compound, space group, case, method, result
ZnGa₂GeN₄, "P4̄2m, #111", "temperature: 300, carriers: holes, doping: 19", AMSET in r2SCAN with spin-orbit coupling, "p-type carrier mobility at 300 K computed with AMSET 173 cm² V⁻¹ s⁻¹; p-type Seebeck coefficient S (10¹⁹ cm⁻³, 300 K, AMSET) 258 uV/K; p-type PF_max (AMSET, 300 K) 13.6 μW/(cm K²)"
cesium rubidium tin oxide CsRbSn₂O₃, "R3̄m, #166", "temperature: 300, carriers: holes, doping: 19", AMSET in r2SCAN with spin-orbit coupling, "p-type carrier mobility at 300 K computed with AMSET 50 cm² V⁻¹ s⁻¹; p-type Seebeck coefficient S (10¹⁹ cm⁻³, 300 K, AMSET) 150 uV/K; p-type PF_max (AMSET, 300 K) 3.5 μW/(cm K²)"
LiRhSeS, "P3m1, #156", "temperature: 300, bands: hse06, carriers: holes, doping: 19", "AMSET without the carriers' screening of phonons (r2SCAN's bands fitted to HSE06's, without spin-orbit coupling)", "p-type carrier mobility at 300 K computed with AMSET 45 cm² V⁻¹ s⁻¹; hole mobility μ_h at 300 K along the second-highest-mobility axis (AMSET) 51 cm² V⁻¹ s⁻¹; POP share of the total hole scattering rate at 300 K (pure crystal) 82 %; inverse hole lifetime due to polar phonons in the impurity-free crystal at 300 K 31.7 per ps; hole mobility at p = 10¹⁹ cm⁻³ and 300 K (AMSET) 27 cm² V⁻¹ s⁻¹; σ (p = 10¹⁹ cm⁻³, 300 K, AMSET) 44 S/cm"
macedonite (PbTiO₃), -, "temperature: 300, bands: hse06, carriers: holes, doping: 19", "AMSET (r2SCAN's bands fitted to HSE06's, with spin-orbit coupling)", "p-type carrier mobility at 300 K computed with AMSET 48 cm² V⁻¹ s⁻¹; hole mobility μ_h at 300 K along the second-highest-mobility axis (AMSET) 59 cm² V⁻¹ s⁻¹; POP share of the total hole scattering rate at 300 K (pure crystal) 71 %; inverse hole lifetime due to polar phonons in the impurity-free crystal at 300 K 43.2 per ps; hole mobility at p = 10¹⁹ cm⁻³ and 300 K (AMSET) 81 cm² V⁻¹ s⁻¹; σ (p = 10¹⁹ cm⁻³, 300 K, AMSET) 130 S/cm"
La₂O₂Te, "I4/mmm, #139", "temperature: 300, bands: hse06, carriers: holes, doping: 19", "AMSET (r2SCAN's bands fitted to HSE06's, with spin-orbit coupling)", "p-type carrier mobility at 300 K computed with AMSET 24 cm² V⁻¹ s⁻¹; hole mobility μ_h at 300 K along the second-highest-mobility axis (AMSET) 34 cm² V⁻¹ s⁻¹; POP share of the total hole scattering rate at 300 K (pure crystal) 94 %; inverse hole lifetime due to polar phonons in the impurity-free crystal at 300 K 129.4 per ps; hole mobility at p = 10¹⁹ cm⁻³ and 300 K (AMSET) 38 cm² V⁻¹ s⁻¹; σ (p = 10¹⁹ cm⁻³, 300 K, AMSET) 62 S/cm"
ZnICl, "P4₂/nmc, #137", "temperature: 300, bands: hse06, carriers: holes, doping: 19", "AMSET (r2SCAN's bands fitted to HSE06's, with spin-orbit coupling)", "p-type carrier mobility at 300 K computed with AMSET 4 cm² V⁻¹ s⁻¹; hole mobility μ_h at 300 K along the second-highest-mobility axis (AMSET) 6 cm² V⁻¹ s⁻¹; POP share of the total hole scattering rate at 300 K (pure crystal) 92 %; inverse hole lifetime due to polar phonons in the impurity-free crystal at 300 K 283.7 per ps; hole mobility at p = 10¹⁹ cm⁻³ and 300 K (AMSET) 5 cm² V⁻¹ s⁻¹; σ (p = 10¹⁹ cm⁻³, 300 K, AMSET) 8 S/cm"
Ho2SeS2, Immm, -, AMSET in r2SCAN with spin-orbit coupling, "p-type carrier mobility at 300 K computed with AMSET 24 cm² V⁻¹ s⁻¹; p-type PF_max (AMSET, 300 K) 18.0 μW/(cm K²); p-type Seebeck coefficient S (10¹⁹ cm⁻³, 300 K, AMSET) 326 uV/K"
cesium lithium bismuth bromide Cs₂LiBiBr₆, "P3̄m1, #164", "temperature: 300, bands: hse06, carriers: holes, doping: 19", "AMSET (r2SCAN's bands fitted to HSE06's, with spin-orbit coupling)", "p-type carrier mobility at 300 K computed with AMSET 1 cm² V⁻¹ s⁻¹; hole mobility μ_h at 300 K along the second-highest-mobility axis (AMSET) 1 cm² V⁻¹ s⁻¹; POP share of the total hole scattering rate at 300 K (pure crystal) 99 %; inverse hole lifetime due to polar phonons in the impurity-free crystal at 300 K 792.1 per ps; hole mobility at p = 10¹⁹ cm⁻³ and 300 K (AMSET) 2 cm² V⁻¹ s⁻¹; σ (p = 10¹⁹ cm⁻³, 300 K, AMSET) 4 S/cm"
lithium hafnium nitride Li₂HfN₂, "P3̄m1, #164", "temperature: 300, carriers: holes, doping: 19", AMSET in r2SCAN with spin-orbit coupling, "p-type carrier mobility at 300 K computed with AMSET 97 cm² V⁻¹ s⁻¹; p-type Seebeck coefficient S (10¹⁹ cm⁻³, 300 K, AMSET) 239 uV/K; p-type PF_max (AMSET, 300 K) 20.8 μW/(cm K²)"